Simulation summary

Formula; Space group; Case; Functional; Remark; Result
Cd5SeTe7Zn3; Pmm2; -; GGA-PBEsol; -; "absorption edge at α = 10 μm⁻¹ 2.151 eV; power reflection coefficient at 589 nm 31.57 %; real part of the complex refractive index at 589 nm 3.509"
(110) Ag2MgZn surface; Fm-3m; 9.0 Å thin film; r2SCAN+SOC; -; DOS within ~0.2 eV of EF 0.323 states/eV per atom
Ag2BiO4; I41/a; -; SevenNet-0 (machine-learned potential); -; atomic volume 13.6 Å3/atom
AlN4ScY2; C2/m; substitutional Ti impurity at the Y site (TiY), site fraction 1/8; r2SCAN+rVV10+SOC; doubtful: it includes the strain energy of another functional's geometry; ΔE_sub -0.10 eV
Au2IrMg3; P4/mmm; -; PET-OMat-S (machine-learned potential); -; lowest ω_opt(Γ) (< 0 if imaginary) 55.67 cm⁻¹
Au2CoZn5; -; (100) surface slab, around 8 Å in thickness, indices relative to the ordered structure's axes; HSE; doubtful; vacuum work function 4.26 eV
GaPdRhZn; -; (110) surface slab, approximately 8 Å thick; GGA-PBEsol; doubtful; DOS within ~0.2 eV of EF 0.381 states/eV per atom
(10-10) CoW surface; P63/mmc; 4.1 Å thin film; SevenNet-0 (machine-learned potential); -; surface energy per unit area 3.09 J m⁻²
NiTa; P4/nmm; -; GGA-PBEsol; -; atomic volume 14.1 Å3/atom
ScHf2Al3; Imma; -; HSE; -; calculated band gap 0.00 eV
(110) CuScY surface; I4mm; 14.1 Å thin film; r²SCAN; -; surface energy per unit area 1.11 J m⁻²
Al2N4ScY; R3m; -; HISS; -; "calculated smallest direct gap 2.923 eV; orientationally averaged effective hole mass (harmonic average) 0.449 m_e"